{"formula": "trigonal Rh₃SBr₇", "sg": "P3m1, #156", "xc": "r²SCAN+rVV10", "field gradient Vzz (Rh) [×10²¹ V/m²]": -0.94, "field gradient's asymmetry (Rh)": 0.42, "field gradient Vzz (S) [×10²¹ V/m²]": -7.62, "field gradient's asymmetry (S)": 0.00, "quadrupole coupling size (S) [MHz]": 12.8, "highest NQR line (S) [MHz]": 6.39}
{"formula": "monoclinic ordered Ba₁.₅Sr₂.₅Cu₃CoO₁₂", "sg": "Cm, #8", "xc": "r2SCAN", "electrons per atom (filled shells, Ba 5p)": 5.9, "band centre from the Fermi level (filled shells, Ba 5p) [eV]": -9.91, "electrons per atom (filled shells, Cu 3d)": 8.9, "band centre from the Fermi level (filled shells, Cu 3d) [eV]": -3.32, "electrons per atom (filled shells, Co 3d)": 6.8, "band centre from the Fermi level (filled shells, Co 3d) [eV]": -4.49}
{"formula": "tetragonal CuGa₂Se₄", "sg": "P-42m, #111", "xc": "r2SCAN", "field gradient Vzz (Cu) [×10²¹ V/m²]": 0.58, "field gradient's asymmetry (Cu)": 0.00, "quadrupole coupling size (Cu) [MHz]": 3.09, "highest NQR line (Cu) [MHz]": 1.55, "field gradient Vzz (Ga) [×10²¹ V/m²]": -0.75, "field gradient's asymmetry (Ga)": 0.24}
{"formula": "monoclinic BaNi₂S₄", "sg": "P2₁/m, #11", "xc": "r2SCAN", "hole mass (along b) [m_e]": 2.9, "hole mass (at 8° from a) [m_e]": 2.9, "hole mass (at 8° from the normal to the ab plane) [m_e]": 4.5}
{"formula": "UMoO5", "sg": "Pcca", "xc": "r²SCAN+U", "electrons per atom (filled shells, O 2p)": 4.7, "band centre from the valence band top (filled shells, O 2p) [eV]": -3.70}
{"formula": "trigonal LiRaFeF₆", "sg": "P312, #149", "xc": "r²SCAN+U", "distance to the next conduction band of its spin [eV]": 0.00, "hole mass [m_e]": 10, "hole density of states mass [m_e]": 12, "effective density of valence states at 300 K [per cm³]": 9.9e+20, "distance to the next valence band of its spin [eV]": 0.00}
{"formula": "trigonal Y₂HgI₆", "sg": "P-31m, #162", "xc": "r²SCAN+rVV10", "nearest neighbours (Y–I) [Å]": 3.03, "nearest neighbours (Hg–I) [Å]": 3.69}
{"formula": "cubic VWCrMn", "sg": "F-43m, #216", "xc": "r2SCAN", "formation energy [eV per atom]": 0.0}
{"formula": "tetragonal VMn₂Ga₅", "sg": "I4/mmm, #139", "xc": "r2SCAN", "volume [Å³ per atom]": 14}
{"formula": "orthorhombic CrCo₂Ni₅", "sg": "Pbam, #55", "xc": "r2SCAN", "nearest neighbours (Co–Ni) [Å]": 2.45, "nearest neighbours (Ni–Ni) [Å]": 2.46, "nearest neighbours (Cr–Ni) [Å]": 2.48}
{"formula": "monoclinic Pd₈AuTe₂", "sg": "C2/m, #12", "xc": "r2SCAN", "mean Bader charge (Pd) [e]": -0.07, "mean Bader charge (Au) [e]": -0.20, "mean Bader charge (Te) [e]": 0.37}
{"formula": "tetragonal Ag₂GaBS₄", "sg": "I-4, #82", "xc": "GW (G0W0@r²SCAN)", "calculated band gap [eV]": 2.9}
{"formula": "orthorhombic LaAl", "sg": "Cmcm, #63", "xc": "r2SCAN", "mean Bader charge (La) [e]": 0.97, "mean Bader charge (Al) [e]": -0.97}
{"formula": "CsAsO3", "sg": "P21/c", "xc": "r2SCAN", "formation energy [eV per atom]": -1.7}
{"formula": "tetragonal PbAu₂F₈", "sg": "I422, #97", "xc": "r2SCAN", "electron effective mass [electron masses]": 2.00}
{"formula": "rhombohedral PrNi₃", "sg": "R-3m, #166", "xc": "r2SCAN", "formation energy [eV per atom]": -0.2}